DFT results

HSE06 gives MgCoO₂ (space group #123) (remark: not the ground state) a magnetic moment of 0.75 μ_B/atom.
r2SCAN+rVV10 predicts that Pb3ZrTiRuO9 (space group Amm2) (-1.2% biaxial strain in the (100) plane) has a magnetic moment of 0.13 μ_B/atom.
r2SCAN+rVV10 gives SnReS₄ (space group #12) (at a pressure of 6 GPa) a magnetic moment of 0.00 μ_B/atom.
PBEsol gives Ca₃FeNb₂O₉ (space group #164) (at a pressure of 3 GPa) (remark: doubtful: the run may have ended in a false, metastable or unconverged electronic or spin state) a magnetic moment of 0.27 μ_B/atom.